DFT results

* ZB GaAs, complex formed by arsenic-site carbon and arsenic-site sulfur, charge 0, Cs symmetry, local vibrational mode: the 3rd highest of 3, mainly a stretch of Ga-C: r²SCAN harmonic wavenumber 539 cm⁻¹, harmonic frequency calculated in the 64-atom host supercell with one k-point 542 cm⁻¹, harmonic wavenumber ν̃ with the defect's carbon-12 atom replaced by carbon-13 519 cm⁻¹
* first transition state in the aqueous cleavage of the Si-H bond of Si(SiH3)3-H (a cluster model of silicon) by water, 4 further explicit waters, in pure water, associative path; at this point: Si-O forms and 2 H transfers: ωB97M-V/SMD//B3LYP-D4 Si-H Wiberg bond order (bond to the leaving group) 0.89, IAO-derived charge of the silicon center 0.34 e, partial charge on the leaving hydrogen from intrinsic atomic orbital analysis -0.15 e, Wiberg bond index of the forming Si–O bond 0.34
* quartz (SiO₂) (P3₂21, trigonal), complex formed by oxygen-site sulfur and the oxygen self-interstitial, charge -1, spin 1/2, about C1 symmetry, nucleus: O with 2 Si at 1.59 to 1.77 Å, part of the defect, 2.4 Å from the atom with the most spin: DD-PBE0 on HSE06 geometries (remark: this charge is never the stable one) ¹⁷O isotropic hyperfine coupling constant -47.9 MHz, anisotropic ¹⁷O hyperfine coupling constant b (A∥ = a + 2b) -30.4 MHz, ∫(ρ↑ − ρ↓) dV over the atom's Voronoi cell 0.170 electrons
* diffusion of the pair of substitutional S and a vacancy on Si sites along the coincidence interface of tetragonal MoSi2(110) with Ta-terminated WC-type TaN(0001), 4:9 coincidence cell, rotation angle 0.1°, TaN strained by 2.8% and 2.5%: r²SCAN (remark: this method missed its lab check; an idealized interface) energy of the defect at the boundary minus that of the same defect in bulk MoSi₂ -2.10 eV